DFT results

According to DFT-PBEsol, Ba2Sr2Se3Te [I4/mmm] (at 4 GPa) has a reciprocal of the direction-averaged inverse hole effective mass of 0.340 mₑ. At the r2SCAN+D3(BJ) level, monoclinic C4O2S4 [P21/c, no. 14] (at p = 0.5 GPa) shows a reciprocal of the direction-averaged inverse hole effective mass of 2.933 mₑ. At the TASK level, orthorhombic ordered Ba0.5Sr0.5Pb2O3 [Amm2, no. 38] (using the BaSrSn4O6 cell parameters) shows a reciprocal of the direction-averaged inverse hole effective mass of 0.669 mₑ. According to r2SCAN+D3(BJ)-ATM, cubic rubidium tetrathioarsenate [I-43m, no. 217] has a reciprocal of the direction-averaged inverse hole effective mass of 1.857 mₑ.